DFT results

With PBEsol, we obtain for AlMn4Ti5 in P4/mmm a bulk modulus of 168 GPa.
Calculations on Cu3Re2O10 in R-3m with r²SCAN+U yield a gain of the lowest order found, collinear or not, over the try's own of 0.0 meV per magnetic atom, a gain of a non-collinear order with the crystal held of 0.9 meV per magnetic atom, a gain of a non-collinear order over the lowest collinear one of 0.0 meV per magnetic atom, a gain of a non-coplanar order over the lowest flat or collinear one of 0.0 meV per magnetic atom, a lead of the lowest order, collinear or not, over parallel spins of 17 meV per magnetic atom and a magnetisation with spins free to turn of 0.05 T.
With r2SCAN, we obtain for the (100) surface of rock-salt MnO in Fm-3m a surface energy of 0.77 J/m².
Calculations on SnMnZn2Cu2O6 in Pm with r²SCAN+U yield a shear modulus of 33 GPa and a Young's modulus of 91 GPa.
With r2SCAN, we obtain for MnCrTaC2P in P63mc a density of 8.54 g/cm³, a cohesive energy of 5.93 eV/atom and a states at Fermi level of 0.187 per eV per atom.
Calculations on CrSe in I4/mmm with HSE06 yield a theoretical least direct gap of 2.28 eV and a theoretical band gap with spin-orbit coupling of 0.93 eV.
With HSE06, we obtain for BeNa2S2 in Ibam a volume of 18.4 Å³ per atom.
With r2SCAN, we obtain for the (10-11) surface of Hf2Nb2Mn6GaAl in P3m1 a surface energy of 2.30 J/m².